Computed values

* Fe2Co2Ni3Au5 (space group Cm, monoclinic): GGA-PBEsol DOS near EF (about ±0.4 eV) 0.902 states/eV per atom, spin polarization P close to the Fermi level -61.75 %, highest spin magnetic moment among all atomic sites 2.914 μB, mixing enthalpy with respect to Amm2 FeCoNi4 and Amm2 FeCoAu4 45.38 meV atom⁻¹
* SrCu2Al3 (space group Cmcm, orthorhombic), v_Sr^{×} defect, 24 atoms/cell: optPBE-vdW DOS near EF (about ±0.4 eV) 0.321 states/eV per atom
* (001) V2Ni13 surface (space group P-1, triclinic), 12.3 Å slab: HISS (remark: doubtful: it includes the strain energy of another functional's geometry) specific surface energy 2.42 J/m²
* (100) SrRuPF surface (space group P4/nmm, tetragonal), 14.0 Å slab: PET-MAD-S 1.6 (machine-learned potential) specific surface energy 1.33 J/m²